Computed values

Compound, Space group, Case, Theory, Remark, Calculated direct band gap [eV], experiment
Cs2AgGaF6, Fm-3m, "(110) facet, 12.7 Å film", PBE+D3, -, 2.719, -
Sb2Se3, Pnma, "2D sheet, 2 layers", HSE06, "doubtful: the step to a band edge, which was taken from another method's bands, may not hold here", 1.364, "bulk Sb2Se3 (orthorhombic, Pnma): smallest direct gap 1.17 eV (298 K)"